First-principles data

| compound | symmetry | method | NN V–V separation [Å] | dNN(V–Ga) [Å] | dNN(Hf–Ga) [Å] |
|---|---|---|---|---|---|
| Hf2V3Ga | R-3m, rhombohedral | r2SCAN | 2.59 | 2.63 | 3.04 |